First-principles data

At the DFT-r2SCAN level, ordered Sr2Cd0.5Hg0.5PAs in Pm, monoclinic (remark: without LO-TO splitting) shows a maximum zone-center phonon frequency (no LO-TO splitting) of 324 cm-1.
According to MEAM (force field), L10 VPt (+3% biaxial strain in the (100) plane) (remark: without LO-TO splitting) has a maximum zone-center phonon frequency (no LO-TO splitting) of 419 cm-1.
According to HISS, TiNbGaAl in Pmmm (remark: without LO-TO splitting) has a maximum zone-center phonon frequency (no LO-TO splitting) of 340 cm-1.
According to MACE-MPA-0 (machine-learned potential), Ba2SrCd2 in P-3m1 (remark: without LO-TO splitting) has a maximum zone-center phonon frequency (no LO-TO splitting) of 89 cm-1.
At the DFT-HSE06 level, Mg3Cd3Se5Te in P3m1, trigonal (-2.4% uniaxial strain along [0001]) (remark: without LO-TO splitting) shows a maximum zone-center phonon frequency (no LO-TO splitting) of 313 cm-1.
According to GFN1-xTB (tight binding), hexagonal close-packed ruthenium (+2% uniaxial strain along [1-100]) (remark: without LO-TO splitting) has a maximum zone-center phonon frequency (no LO-TO splitting) of 197 cm-1.
At the DFT-r2SCAN level, Co2Al3 in I4/mmm (remark: without LO-TO splitting) shows a maximum zone-center phonon frequency (no LO-TO splitting) of 424 cm-1.
According to DFT-PBEsol, lanthanum oxytelluride (La2O2Te) in I4/mmm, tetragonal (+2.25% uniaxial strain along [110]) (remark: without LO-TO splitting) has a maximum zone-center phonon frequency (no LO-TO splitting) of 424 cm-1.